With r2SCAN meta-GGA, we obtain for a complex of a lanthanum atom occupying a hafnium lattice site and a fluorine atom occupying an oxygen lattice site in monoclinic HfO2 (charge 0, on the O site with 3 Hf at 2.04 to 2.14 Å) (remark: such values missed their lab check, which had only other elements; the frozen core may make Hf's shifts 10 to 20% too large) a Hf 4f EB(defective) − EB(pristine) in the initial-state picture for an atom 2.6 Å from the defect centre of 0.12 eV, a Hf 4f EB(defective) − EB(pristine) in the initial-state picture for an atom 2.8 Å from the defect centre of 0.31 eV and a Hf 4f EB(defective) − EB(pristine) in the initial-state picture for an atom 3.7 Å from the defect centre of -0.17 eV.